Simulation summary

- Ca₃GeN₃ (R3̄, rhombohedral): HSE06 volume 16.1 Å³/atom
- InAl₂As₃ (Cc, monoclinic), (010) surface: r2SCAN ionization energy 5.43 eV
- Zn₄Te₃Se (P4̄3m, cubic): r2SCAN net magnetic moment 0.00 μB/atom
- Sc₃TiO (Pm3̄m, cubic), (111) surface: r2SCAN+rVV10 work function 3.87 eV
- WRu₂Be (Fm3̄m, cubic), element: Be: r2SCAN, harmonic root-mean-square displacement of Be along one axis at 298 K by r2SCAN 0.091 Å
- NaTaO2 (P63/mmc): r2SCAN density 9.05 g/cm³, energy above competing phases 17 meV/atom, cohesive energy 6.12 eV/atom
- In2TeSe (P-6m2): r2SCAN density 5.33 g/cm³, energy above competing phases 20 meV/atom, cohesive energy 2.96 eV/atom
- Sc₁₅In₁₆TiS₄₈ (P1, triclinic): HSE06+D3 (remark: the magnetic order is undecided) largest atomic moment 0.80 μB, magnetisation 0.01 T
- Ge4TeSe3 (R3m): r2SCAN+rVV10 formation energy -0.13 eV/atom
- Cu₂HgGeTeSe₃ (Cm, monoclinic): r2SCAN shear modulus 24 GPa, Young's modulus 63 GPa
- Sr₂Ir₃O₈ (C2/m, monoclinic): r2SCAN largest atomic moment 0.40 μB, magnetisation 0.00 T
- AgAlSnSe4 (I-4): r2SCAN+rVV10 density 5.06 g/cm³, energy above competing phases 14 meV/atom, cohesive energy 3.61 eV/atom
- Ti₃CrPt₁₂ (P4/mmm, tetragonal): r2SCAN (remark: the magnetic order is undecided) net magnetic moment 0.22 μB/atom
- Hf2Ni (I4/mcm): r2SCAN theoretical band gap 0.00 eV; vs experiment: band gap = 0 eV (C16, a metal, no gap)
- C14 LuTc₂: r2SCAN+rVV10 shear modulus 28 GPa, Young's modulus 80 GPa
- Zn₁₅Ge₁₆SbP₃₂ (I4̄, tetragonal): r2SCAN net magnetic moment 0.00 μB/atom